DFT results

Q: What does DFT-r2SCAN give for tetragonal intermetallic Ca₅Sn₃ in No. 140?
A: The volume per atom is 32 Å3/atom.

Q: What does r²SCAN+rVV10 give for Pb2I3Br in Pmn21?
A: The volume per atom is 36 Å3/atom.

Task: estimate the r²SCAN+D4 result for trigonal LiCd₂BrCl₄ in No. 156.
Answer: ΔHf -1.5 eV/atom

Task: estimate the DFT-r2SCAN result for monoclinic zinc hafnium fluoride ZnHfF₆ in No. 12.
Answer: magnetic moment 0.0 μ_B/atom

Task: estimate the vdW-DF3-opt2 result for ScOCl in Pmmn.
Answer: ΔHf -3.2 eV/atom
As measured, it has a formation enthalpy of -3.307 eV/atom (298 K).

Q: What does r²SCAN+rVV10 give for rhombohedral La₂TeI in No. 166?
A: The volume per atom is 34 Å3/atom.

Task: estimate the r²SCAN with spin-orbit coupling result for tetragonal lithium mercury tin telluride Li₂HgSnTe₄ in No. 82.
Answer: CBM spin splitting (r2SCAN) 1 meV, Rashba parameter at the conduction band minimum (r2SCAN) 0.12 eV Å, single-axis share of the spin texture at the conduction band minimum in r²SCAN 50 %, r²SCAN-calculated overall uniaxial share of spin polarisation at the conduction band edge 50 % and valley splitting energy at the top of the valence band with the r2SCAN meta-GGA 0.000 meV

Q: What does r²SCAN+rVV10 give for monoclinic K₄O(O₂) in No. 12?
A: The ρ is 2.46 g/cm3, the decomposition energy (negative if stable) is 9 meV per atom and the cohesive energy per atom is 2.96 eV/atom.